First-principles data

With r2SCAN, we obtain for diffusion of the pair of substitutional Cu and a vacancy on Rh sites along the Σ3 (111)[1-10] symmetric tilt grain boundary in CsCl-type RhAl (remark: not checked against measurements) an E_segr vs the same defect in bulk RhAl (<0 = bound) of -0.99 eV.